r²SCAN gives Rh3Zr7 (#186) an interband ε2 at 0.5 eV of 107, an interband ε2 at 0.75 eV of 76, an interband ε2 at 1 eV of 50, an interband ε2 at 1.25 eV of 37, an interband ε2 at 1.5 eV of 34 and an interband ε2 at 2 eV of 22.
r²SCAN gives Ga3InCa (#31) a Ca 3d partial density of states at the Fermi level per eV per Ca atom of 0.12, an In 5s partial density of states at the Fermi level per eV per In atom of 0.018, an In 5p partial density of states at the Fermi level per eV per In atom of 0.17, a Ga 4s partial density of states at the Fermi level per eV per Ga atom of 0.047 and a Ga 4p partial density of states at the Fermi level per eV per Ga atom of 0.16.